We ran r²SCAN on Ru replacing Ti at the (131) twin boundary in C54-phase TiSi2 (most stable site, one solute atom per 0.73 nm², with a the shortest axis and c the longest) and found that its nearest Si neighbour distance from the Ru solute is 2.43 Å, its nearest Ti neighbour distance from the Ru solute is 3.08 Å, its Ru solute charge from Bader analysis is -0.90 e and its V_Vor(Ru solute) is 13.3 Å³.